anatase TiO₂ (I41/amd) with a 0.781% Cl fraction on the O sublattice (4.6×10²⁰ cm⁻³) (periodic array of neutral dopants, at the undoped r2SCAN lattice, site symmetry m) was studied in r²SCAN (remark: the same calculation in HSE06 missed its lab check; another form is close in energy, and other methods may prefer it), where its spin-orbit correction to the optical effective mass m*_opt in a rigid-band model of the pristine host at equal electron density equals 0.0 %.

Within r²SCAN, Zn₂SnO₄ (P₄₁₂₂) with 25% of the Sn sites occupied by Ta (3.1×10²¹ cm⁻³) (host at its undoped r2SCAN lattice constants, with an ordered array of neutral impurities) (remark: the same calculation in HSE06 missed its lab check) is found to have a spin-orbit correction to the optical effective mass m*_opt in a rigid-band model of the pristine host at equal electron density of 0.0 %.